DFT-r2SCAN predicts that an O atom (bonded to 4 Zn; 2.87 Å from the defect) at interstitial H (charge +1; as a hydroxyl; nearest metals Zn at 2.4 Å, Zn at 2.5 Å, Zn at 2.6 Å, Zn at 2.8 Å and Zn at 2.9 Å) in non-crystalline In–Ga–Zn oxide with [In]:[Ga]:[Zn] = 1:3:6 (remark: such values missed their lab check; a learned potential made the glass; includes a lasting rearrangement of the glass) has a quadrupole coupling C_Q of ¹⁷O of 1.63 MHz and a field-gradient asymmetry η of 0.73.
PBEsol on rescaled r²SCAN geometries predicts that a free-standing 0.61 nm diameter [110] nanowire of Al3Ti in I4/mmm (D022 structure, 10 atoms per repeat, as Al7Ti3, 300 K, current along the wire) (remark: not checked against measurements) has a ballistic conductance (Fermi level shifted by -0.2 eV) of 2.00 G₀, a ballistic conductance (Fermi level shifted by -0.1 eV) of 2.37 G₀, a ballistic conductance (Fermi level shifted by +0.1 eV) of 2.62 G₀ and a ballistic conductance (Fermi level shifted by +0.2 eV) of 2.46 G₀.
r²SCAN+rVV10 gives the reaction CH3Cl(g) → CH3* + Cl* (dissociative adsorption) at two neighbouring top atoms (bare Si and bare Si) on otherwise H-terminated 4H-SiC(0001) (lateral cell area of 0.98 nm²) (remark: its electronic state is in doubt) a zero-point correction to the transition-state energy (relative to the separated reactants) of -0.03 eV, a zero-point correction to the adsorption energy before reaction of 0.03 eV and a zero-point correction to the reaction energy (from the separated reactants to the product) of 0.06 eV.
LAK on r²SCAN geometries gives heavily aluminum-doped 3C-SiC (F-43m) with 0.926% silicon-site substitution (4.5×10²⁰ cm⁻³) (periodic dopants in charge state q = 0, undoped lattice parameters from r2SCAN, w/o SOC) (remark: not checked against measurements) a Fermi level below the valence band edge of 0.058 eV and a Fermi level below the conduction band edge of 2.166 eV.
LAK on r²SCAN geometries gives a Ga atom (bonded to 4 O; 2.44 Å from the defect) at interstitial H (charge -1; as a hydroxyl; nearest metals Zn at 2.4 Å, Ga at 2.4 Å, Ga at 2.5 Å, Ga at 2.6 Å and In at 2.7 Å) in amorphous InGaZnO4 of low density (5.53 g/cm³) (remark: such values missed their lab check; a learned potential made the glass; metals trap two of the electrons, and in HSE06 such forms are almost never as stable as charge +1; includes a lasting rearrangement of the glass) a quadrupole coupling C_Q of ⁷¹Ga of 13.9 MHz.
RPBE//rev-vdW-DF2 gives cyclo[CCCH<sub>2</sub>CH<sub>2</sub>CH(O)CCHCH<sub>2</sub>](ads) → CCHCH<sub>2</sub>CCCH<sub>2</sub>CH<sub>2</sub>CHO(ads) on Ir(211) (remark: not checked against measurements) a reaction energy (each species adsorbed separately) of -0.81 eV.
r²SCAN+rVV10 predicts that the reaction O-H* + HfCpCl3 → O-HfCl3* + CpH (HfCpCl3 = trichloro(cyclopentadienyl)hafnium) on β-Si<sub>3</sub>N<sub>4</sub>(0001) with 6.0 × 10¹⁴ cm⁻² OH and 6.0 × 10¹⁴ cm⁻² NH (slab cell with a surface area of 1.50 nm²) (remark: the slab has a lower form) has a length of the new Hf-O bond in the product of 1.89 Å.
transition-state theory on PBE0-D3(BJ) predicts that the gas-phase reaction GeCl3(NHiPr) → GeCl3(NH2) + propene (remark: not checked against measurements) has a log10 of the high-pressure rate constant in s⁻¹ (200 °C) of -17.1, a log10 of the high-pressure rate constant in s⁻¹ (300 °C) of -11.7 and a log10 of the high-pressure rate constant in s⁻¹ (400 °C) of -7.9.